HSE06 run on BaBe2(BO3)F3 [P63] finished: theoretical Eg (direct) = 8.34 eV
r²SCAN+U run on Ni3ZrO5 [No. 143] finished: max. atomic moment = 1.68 Bohr magnetons, saturation magnetisation μ_0M_s = 0.00 T, E(lowest non-FM order) − E(FM) = -62 meV per magnetic atom